{"formula": "Al3GaSb2As2", "sg": "No. 35", "xc": "AM05", "remark": "doubtful: it includes the strain energy of another functional's geometry", "enthalpy of mixing ΔH_mix from the P-43m end members Al3GaSb4 and Al3GaAs4 [meV per atom]": 32.80}